DFT results

GaRhFeZr(1 1 0) surface in F-43m, cubic, film 6.5 angstroms in thickness by r²SCAN => total magnetic moment per atom 0.48 Bohr magnetons per atom
AlCuCoRu(1 1 0) surface in F-43m, cubic, film 4.1 angstroms in thickness by HSE => total magnetic moment per atom 0.76 Bohr magnetons per atom
AuPd8Fe2, (001)-oriented film, ~12 Å thick, indexed on the ordered crystal's axes, outermost Pd replaced by Pt by GGA-PBEsol => total magnetic moment per atom 0.81 Bohr magnetons per atom
RhLiKF6 in P312, trigonal by r²SCAN => total magnetic moment per atom 0.11 Bohr magnetons per atom